Compound  Space group  System  Theory  Remark  Result  experimental value
hexagonal lanthanum sesquioxide  -  shear strain of +3.6% between the [0001] and [11-20] directions  evGW0@r2SCAN  -  computed minimum direct band gap 5.862 eV  La2O3 (C-form, Ia-3): optical gap = 5.6 eV (film, onset of strong absorption, UV absorption edge)
LuAlCO  P63mc, no. 186  -  HSE12s  -  computed minimum direct band gap 3.406 eV  -
HgSnSe  Cmme, no. 67  P = 1.5 GPa  r2SCAN  -  a-axis length 5.898 Å; lattice parameter b 5.993 Å; lattice constant c 8.930 Å; density 8.382 g/cm^3; mean nearest-neighbor separation 2.821 Å; shortest center-to-vertex distance in the Hg coordination polyhedron 2.949 Å  -
oxygen  Cmcm, no. 63  -  vdW-DF3-opt1  without LO-TO splitting  highest Γ-point phonon frequency 1534 cm^-1  -
TiTa2C3  Immm  -  HSE06  -  ΔHf -0.9 eV/atom  -
Ca2S5O  C2, no. 5  -  PBEsol  doubtful: the cell and its end members may not have kept one structure  CaO3–CaS3 mixing energy (Aea2 endmembers as reference) 74.76 meV per atom  -
Ga6N5As  P31m  -  SevenNet-0+D3(BJ) (machine-learned potential)  -  V/N 13 A^3/atom  -
Sr2AuCoSi2  P-4m2, no. 115  -  HSE06  not the ground state; doubtful: it includes the strain energy of another functional's geometry  ΔHf -0.4 eV/atom  -
TiPt4Al  Cmmm, no. 65  with the lattice vectors of TiCu4Al  r2SCAN  -  computed Eg 0.0 eV  -
Al2BPAs2  P3m1, no. 156  -  PBEsol on HSE06 bands + SOC  -  basal-plane hole mobility at 300 K 482.6 cm²/(V s); μh along c at 300 K 149.5 cm²/(V s); average μh in the strain plane at 300 K 482.6 cm²/(V s); hole mobility μ⊥ at 300 K (perpendicular to the strain plane) 149.5 cm²/(V s)  -
Heusler HfCo2Ga  -  under uniaxial strain of -3% in the [111] direction  BEEF-vdW  -  computed Eg 0.0 eV  -
NaRhTe2  R-3m, no. 166  -  M06-HF  -  computed minimum direct band gap 5.852 eV  -
NbMo4Pt2Al  P-4m2, no. 115  -  PBEsol  -  density of electronic states g(E) within roughly 0.2 eV on either side of the Fermi level 0.822 states/eV per atom; Hill shear modulus 86.24 GPa; Hill Young's modulus EH 232.2 GPa; C11 453.4 GPa; C12 180.1 GPa; C13 145.1 GPa  -
NaIn2Cl3  Immm  -  HSE06  -  computed minimum direct band gap 2.089 eV  -
In2Al  C2/m, no. 12  -  r2SCAN  without LO-TO splitting  highest Γ-point phonon frequency 178 cm^-1  -
InGa3N3As  Cm, no. 8  +3% equibiaxial strain in (010)  r2SCAN  without LO-TO splitting  highest Γ-point phonon frequency 567 cm^-1  -
ZrHf2NbN4  P4/mmm, no. 123  -  AM05  doubtful: it includes the strain energy of another functional's geometry  ΔHf -1.6 eV/atom  -
Al4PAsSb2  P-4m2  -  r2SCAN-L  -  V/N 25 A^3/atom  -
B3N2P  C222, no. 21  -  rev-vdW-DF2  -  ΔHf -0.6 eV/atom  -
SrPdRuGe2  I-4m2, no. 119  -  r2SCAN  -  c-axis resistivity–mean free path product 17.43 10⁻¹⁶ Ω m²  -
L21 Co2MnGa  -  under uniaxial strain of -0.8% in the [110] direction  LDA+SOC  -  density of electronic states g(E) within roughly 0.2 eV on either side of the Fermi level 0.580 states/eV per atom; maximum local spin moment 2.584 μB; highest atom-resolved orbital moment mL in absolute value 0.019 μB  unstrained Co2MnGa (L21, Fm-3m): ordered moment = 3 μB (for Mn)
Li2AgAuHfS4  I222, no. 23  -  r2SCAN  -  average high-frequency dielectric constant 5.162; polarization-averaged long-wavelength refractive index 2.272  -
MgZnHg4S5Se  Cm  -  LDA  -  computed Eg 0.0 eV  -
AgScSe2  I-42d, no. 122  -  LDA  doubtful: it includes the strain energy of another functional's geometry  ΔHf -0.9 eV/atom  -